Simulation summary

r2SCAN gives rhombohedral LaAlO3 (R-3c) a static permittivity of 26.9. In experiments on it, the static permittivity is 23.4 (rhombohedral perovskite, ceramic, 298 K, microwave frequency).
r2SCAN+rVV10 gives Cs4USe5 (I4) a vibrational free energy (50 K) of 15 meV/atom, a vibrational free energy (100 K) of 5 meV/atom, a vibrational free energy (200 K) of -30 meV/atom, a vibrational free energy (298 K) of -77 meV/atom, a vibrational free energy (600 K) of -264 meV/atom and a vibrational free energy (1000 K) of -573 meV/atom.